Simulation summary

monoclinic SnSSe in Cc (+1.6% uniaxial deformation along [010]) was studied in r²SCAN, where its longest distance from Se to its first shell of neighbours equals 2.542 Å and its mean transverse strain equals -0.371 %.